Calculated properties

Formula, Case, Functional, "r_min(Br–O), charge state q = +5 [Å]", "Distance of the Br atom from the lattice site, charge +5 [Å]", "r_min(Br–O), charge state q = +3 [Å]", "Distance of the Br atom from the lattice site, charge +3 [Å]", "r_min(Br–Li), charge state q = +1 [Å]", "Distance of the Br atom from the lattice site, charge +1 [Å]"
LiNbO3-type LiTaO3, Br-for-O substitution (BrO), DD-RSH-CAM, 1.78, 1.73, 1.77, 0.82, 2.27, 0.48